Ge3MoSe6 [P-1] / r2SCAN+rVV10 / formation enthalpy -0.39 eV atom⁻¹
NaI [P63/mmc] / the RPA on formation and cohesion (on r2SCAN's orbitals) / RPA formation energy -1.53 eV atom⁻¹ / atomisation energy per atom within the random phase approximation (RPA) 2.62 eV atom⁻¹; vs measured: NaI (Fm-3m): formation enthalpy -288 kJ/mol, or -1.49 eV/atom (298 K), cohesive energy 2.602 eV per atom
FeInO3 [P63mc] / r2SCAN+U / shear modulus G 71 GPa / tensile modulus 190 GPa
Ni3FeV4Te8 [Pm] / r2SCAN+rVV10 / formation enthalpy -0.38 eV atom⁻¹
Y4MoFe7Si8 [C2] / DFT (r2SCAN) / formation enthalpy -0.56 eV atom⁻¹
Li2Fe2Os2O9 [P-3c1] / DFT (r2SCAN) / average volume per atom 10.1 Å3/atom
Cr2Cu5Ga3 [Pmmm] / DFT (r2SCAN) / largest site-resolved magnetic moment 3.19 μ_B / magnetisation μ_0M 0.00 T / abs(P(E_F)) 0.00 % / lowest energy among non-FM spin configurations, referenced to FM -163 meV per magnetic atom
Cu2VS2 [C2/m] / r2SCAN+rVV10 / formation enthalpy -0.66 eV atom⁻¹